Calculated properties

According to r2SCAN+U+rVV10, trigonal Ni2GeRe2TeO14 (P-31c) has a formation energy of -1.58 eV per atom.
According to r2SCAN, the (101) surface of Hf2Nb3CuSi3 (Pnma) has an adsorption energy of whole CH4 in r2SCAN of -0.27 eV.
According to DD-r2SCANH with spin-orbit coupling, NiAs-type MgSe (P63/mmc) has a computed band gap of 1.68 eV. Experiment gives MgSe (zinc blende, F-43m) a band gap of 4.05 eV (300 K).
At the r2SCAN level, rhombohedral TaMn7Si8 (R3) (remark: the magnetic order is undecided) shows a net magnetic moment of 0.00 μB per atom.
At the r2SCAN level, the (0001) surface of Hf8In4N5 (P-3m1) (remark: on (0001), next to In) shows a barrier to splitting adsorbed H2O in r2SCAN of 0.88 eV, a barrier to splitting gaseous H2O in r2SCAN of 0.55 eV, an energy of H2O's fragments side by side in r2SCAN of -0.24 eV and a transition-state energy for splitting H2O in r2SCAN of 0.55 eV.
At the r2SCAN level, WP4O12 (I-4) shows a net magnetic moment of 0.00 μB per atom.
At the r2SCAN level, La16Au24Al7I (Cm) shows a shear modulus of 24 GPa and a Young's modulus of 66 GPa.
According to r2SCAN, a (02-21) slab of rhombohedral Mg2PtCu3 (R-3m) has a surface energy of 1.50 J/m².
At the r2SCAN level, the (10-10) surface of YZrRe3Os (P-6m2) shows a surface energy of 2.48 J/m².
At the r2SCAN+rVV10 level, tetragonal TlCu2GeTe4 (I-42m) shows a net magnetic moment of 0.00 μB per atom.
At the HSE06 level, monoclinic RbGdIn8Ga2Te12 (C2) shows a computed least direct gap of 0.83 eV.
At the r2SCAN level, a (12-32) slab of rhombohedral Zr2IrAl3 (R-3m) shows a work function of 3.88 eV.